{"compound": "Zn2SSe", "space_group": "R3m", "system": "neutral Se-on-S antisite (site 2 of 2), 32-atom cell, from the pure elements", "method": "PET-MAD-S 1.6 (machine-learned potential)", "defect formation energy [eV]": 0.3}
{"compound": "ordered MnS0.5Se0.5", "space_group": "R-3m, no. 166", "system": "V_Mn⁰ center, relative to the pure elements, supercell of 28 atoms", "method": "PBEsol", "defect formation energy [eV]": 0.4}
{"compound": "ZrSi2", "space_group": "Fddd, no. 70", "system": "V_Zr⁰ center, supercell size: 36 atoms, chemical potential limit: Si-rich", "method": "r2SCAN", "defect formation energy [eV]": 3.2}
{"compound": "rock-salt AgBr", "space_group": "Fm-3m, no. 225", "system": "V_Br⁰ center, supercell size: 32 atoms, chemical potential limit: Ag-rich", "method": "SCAN", "remark": "doubtful: it includes the strain energy of another functional's geometry", "defect formation energy [eV]": 0.5}
{"compound": "Mg3NF3", "space_group": "Pm-3m, no. 221", "system": "V_F⁰ center, relative to the pure elements, supercell of 28 atoms", "method": "PBEsol", "defect formation energy [eV]": 6.6}
{"compound": "TiTaNb2N4", "space_group": "P3m1, no. 156", "system": "V_Ta⁰ center, relative to the pure elements, supercell of 32 atoms", "method": "rev-vdW-DF2", "remark": "doubtful: it includes the strain energy of another functional's geometry", "defect formation energy [eV]": 3.7}
{"compound": "GeSb2Se2Te2", "space_group": "R3m, no. 160", "system": "Te_i⁰ center, relative to the pure elements, supercell of 28 atoms", "method": "PET-OMat-S (machine-learned potential)", "remark": "doubtful: it includes the strain energy of another functional's geometry", "defect formation energy [eV]": 2.1}
{"compound": "LaYO3", "space_group": "P2/m, no. 10", "system": "Y_i⁰ center, relative to the pure elements, supercell of 30 atoms", "method": "r2SCAN", "defect formation energy [eV]": 5.5}
{"compound": "ordered Sn0.5Ge0.5", "space_group": "P21/m, no. 11", "system": "V_Ge⁰ center (next to 4 Sn), supercell size: 24 atoms, chemical potential limit: Sn-rich", "method": "revPBE", "remark": "doubtful: it includes the strain energy of another functional's geometry", "defect formation energy [eV]": 1.0}
{"compound": "PtPdGeSi", "space_group": "Pmc21, no. 26", "system": "V_Pt⁰ center, relative to the pure elements, supercell of 32 atoms", "method": "PET-OMAD-S (machine-learned potential)", "defect formation energy [eV]": 1.5}
{"compound": "ordered NaAlSi0.5Ge0.5", "space_group": "P4mm, no. 99", "system": "V_Na⁰ center (next to 4 Al, 1 Ge, 4 Na and 4 Si), relative to the pure elements, supercell of 24 atoms", "method": "BLYP", "remark": "doubtful: it includes the strain energy of another functional's geometry", "defect formation energy [eV]": 0.6}
{"compound": "K3P", "space_group": "P63/mmc, no. 194", "system": "V_P⁰ center, supercell size: 24 atoms, chemical potential limit: K-rich", "method": "PBE", "remark": "doubtful: it includes the strain energy of another functional's geometry", "defect formation energy [eV]": 1.8}
{"compound": "delta-MoN", "space_group": "P63mc, no. 186", "system": "V_Mo⁰ center (site 2 of 2), supercell size: 32 atoms, chemical potential limit: Mo-rich", "method": "MACE-MPA-0 (machine-learned potential)", "defect formation energy [eV]": 1.0}
{"compound": "CuAl2-type CrSb2", "system": "V_Cr⁰ center, supercell size: 24 atoms, chemical potential limit: Cr-rich", "method": "PBE", "defect formation energy [eV]": -0.2}
{"compound": "Al6PAs2Sb3", "space_group": "Pm", "system": "neutral As-on-Al antisite (site 4 of 6), 48-atom cell, from the pure elements", "method": "optB86b-vdW", "remark": "doubtful: it includes the strain energy of another functional's geometry", "defect formation energy [eV]": 1.7}
{"compound": "Cd2Sn3O8", "space_group": "C2/m, no. 12", "system": "Cd_Sn⁰ center (site 2 of 2), relative to the pure elements, supercell of 26 atoms", "method": "LDA", "remark": "doubtful: it includes the strain energy of another functional's geometry", "defect formation energy [eV]": 4.9}
{"compound": "ordered SnS1.5Te0.5", "space_group": "P3m1, no. 156", "system": "Te_Sn⁰ center (next to 6 S), relative to the pure elements, supercell of 24 atoms", "method": "LDA", "defect formation energy [eV]": 1.5}
{"compound": "Pd2Si", "space_group": "P31m, no. 157", "system": "V_Si⁰ center (site 1 of 2), supercell size: 27 atoms, chemical potential limit: Si-rich", "method": "PBEsol", "remark": "doubtful", "defect formation energy [eV]": 2.9}
{"compound": "ordered InSe0.5S0.5", "space_group": "P1, no. 1", "system": "V_S⁰ center (site 1 of 4), relative to the pure elements, supercell of 32 atoms", "method": "PBE+D3(BJ)", "defect formation energy [eV]": 2.5}
{"compound": "YPt2Si2", "space_group": "P4/nmm, no. 129", "system": "Pt_Y⁰ center, relative to the pure elements, supercell of 30 atoms", "method": "PBEsol", "defect formation energy [eV]": 4.1}
{"compound": "B3NP2", "space_group": "Imm2", "system": "neutral P-on-B antisite (next to 2 N), 30-atom cell, from the pure elements", "method": "r2SCAN", "defect formation energy [eV]": 2.1}
{"compound": "TaMo2ReS8", "space_group": "Pmm2, no. 25", "system": "Ta_Mo⁰ center (site 2 of 2), relative to the pure elements, supercell of 24 atoms", "method": "LDA", "remark": "doubtful: it includes the strain energy of another functional's geometry", "defect formation energy [eV]": -0.5}
{"compound": "TaWTe4", "space_group": "P-6m2, no. 187", "system": "V_Te⁰ center (next to 3 W), relative to the pure elements, supercell of 24 atoms", "method": "rev-vdW-DF2", "defect formation energy [eV]": 3.2}
{"compound": "Sn2PtS4Se2", "space_group": "P-3m1, no. 164", "system": "V_Pt⁰ center, relative to the pure elements, supercell of 36 atoms", "method": "LDA", "remark": "doubtful: it includes the strain energy of another functional's geometry", "defect formation energy [eV]": 3.9}
{"compound": "SrZn2P2", "space_group": "P-3m1, no. 164", "system": "V_Sr⁰ center, relative to the pure elements, supercell of 30 atoms", "method": "PBEsol", "defect formation energy [eV]": 4.4}
{"compound": "NbSi3C4", "space_group": "R3m, no. 160", "system": "V_Si⁰ center (site 1 of 3), relative to the pure elements, supercell of 32 atoms", "method": "rev-vdW-DF2", "remark": "doubtful: it includes the strain energy of another functional's geometry", "defect formation energy [eV]": 5.6}
{"compound": "Al5P4As", "space_group": "R3m", "system": "neutral Al vacancy (site 3 of 5), 70-atom cell, from the pure elements", "method": "PBE+D3", "remark": "doubtful: it includes the strain energy of another functional's geometry", "defect formation energy [eV]": 5.2}
{"compound": "Na2Cd3S4", "space_group": "P-43m", "system": "neutral Na vacancy (site 2 of 2), 36-atom cell, from the pure elements", "method": "PBE", "remark": "doubtful: it includes the strain energy of another functional's geometry", "defect formation energy [eV]": 3.4}
{"compound": "Si6Ge3CSn2", "space_group": "P1", "system": "neutral C-on-Si antisite (site 5 of 6), 36-atom cell, from the pure elements", "method": "PBEsol", "defect formation energy [eV]": 3.0}
{"compound": "TaW", "space_group": "Cmmm", "system": "neutral Ta vacancy, 32-atom cell, W-rich", "method": "PBE", "defect formation energy [eV]": 3.5}
{"compound": "WMoS2Se2", "space_group": "P1", "system": "neutral Se vacancy (site 2 of 4), 24-atom cell, from the pure elements", "method": "PBE+D3(BJ)", "remark": "doubtful: it relaxed to a cell whose proportions differ from the given one's by over 8%", "defect formation energy [eV]": 3.0}
{"compound": "stishovite (SiO2)", "space_group": "P42/mnm, no. 136", "system": "V_Si⁰ center, supercell size: 24 atoms, chemical potential limit: O-rich", "method": "MACE-MPA-0 (machine-learned potential)", "defect formation energy [eV]": 5.1}